Within HSE06 on r2SCAN geometries, a Ga atom (bonded to 4 O; 3.73 Å from the defect) at an O vacancy holding one H (charge -1; as H on metal; the missing O was bonded to 2 In and 2 Zn; nearest metals In at 1.5 Å, In at 2.1 Å, Zn at 2.5 Å, Zn at 2.6 Å and Ga at 3.9 Å) in low-density amorphous InGaZnO4 (5.24 g/cm³) (remark: such values missed their lab check; a learned potential made the glass; metals trap two of the electrons, and in HSE06 such forms are almost never as stable as charge +1) is found to have a ⁷¹Ga NMR quadrupolar coupling parameter C_Q of 14.7 MHz.